## IrIn2 (space group Fddd)
r2SCAN results
D_calc: 11.69 g/cm^3
cohesive energy: 4.23 eV atom⁻¹
Fermi-level density of states: 0.49 per eV per atom

## HfNbTe (space group P4/nmm)
r2SCAN+rVV10 results
E_hull (compound itself excluded from the hull): 28 meV per atom
Fermi-level density of states: 0.72 per eV per atom

## Li6BBiN2 (space group Cmmm)
r2SCAN results
D_calc: 3.59 g/cm^3
E_hull (compound itself excluded from the hull): 62 meV per atom
cohesive energy: 3.52 eV atom⁻¹

## LiCaCl3 (space group R3c)
r2SCAN0 results
theoretical E_g: 8.35 eV

## alpha-LiAlSiO4 (space group R3)
PBE0 results
net magnetization: 0.00 Bohr magnetons per atom

## Cs2LiAgCl4 (space group I-42d)
r2SCAN results
average volume per atom: 29.2 Å³ per atom

## (SF2)(N3S3F3) (space group P1)
r2SCAN+D4 results
formation energy: -0.56 eV atom⁻¹

## NaLu4O4I5 (space group Pm)
PBE results
average volume per atom: 29.9 Å³ per atom

## BiSb3O4Br4 (space group Amm2)
r2SCAN+D4 results
D_calc: 6.48 g/cm^3
E_hull (compound itself excluded from the hull): 30 meV per atom

## TcN (space group R3m)
r2SCAN results
formation energy: -0.09 eV atom⁻¹

## BeCr12GeO21 (space group R3), gap: own, wavelength: 589, thickness: 500
r2SCAN+U results
theoretical offset of the absorption edge above E_g: 0.24 eV
theoretical E_P at the smallest direct gap: 0.02 eV
real refractive index (589 nm): 2.52
Δn at 589 nm: 0.047

## Rh6Hg2B (space group P-3m1)
r2SCAN results
average volume per atom: 14.4 Å³ per atom

## Te11Cl2 (space group C2)
r2SCAN+D3 results
net magnetization: 0.00 Bohr magnetons per atom

## Si2O3F2 (space group I2_13)
HSE06 results
theoretical minimum vertical gap between the valence and conduction bands: 8.39 eV

## HgCr2Se4 (space group P63mc), double counting: following, kelvin: 600
PBEsol+DMFT at 600 K results
magnetic-ion contribution to the states at the poorer edge of that gap: 34 %

## NaTiSi2O6 (space group C2/c)
PBE results
net magnetization: 0.10 Bohr magnetons per atom

## Mg2Ni2H (space group P4/mmm)
r2SCAN results
D_calc: 4.81 g/cm^3
E_hull (compound itself excluded from the hull): 49 meV per atom
cohesive energy: 3.16 eV atom⁻¹
Fermi-level density of states: 0.40 per eV per atom

## CsNi3In5 (space group P6/mmm)
r2SCAN results
average volume per atom: 26.3 Å³ per atom

## Ca3SnS4 (space group Pmn2_1)
HSE06 results
theoretical E_g: 0.54 eV

## Hf2OsIr (space group Fm-3m), non-spin-polarized
r2SCAN results
formation energy: -0.82 eV atom⁻¹

## Cs2RbLaF6 (space group P2_1/c)
PBE results
average volume per atom: 25.1 Å³ per atom

## BaMn2O4 (space group P2_1/m)
r2SCAN+U+rVV10 results
site magnetic moment (max.): 3.34 Bohr magnetons
saturation magnetic polarisation J_s: 0.00 T
E(lowest non-FM order) − E(FM): -62 meV per magnetic atom

## UAsS (space group P4/nmm)
PBEsol results
energy to promote an f electron to empty band states (Hubbard-I limit): 0.5 eV

## BaP2N4 (space group P-31m)
PBE results
D_calc: 4.49 g/cm^3
E_hull (compound itself excluded from the hull): 4 meV per atom
cohesive energy: 5.10 eV atom⁻¹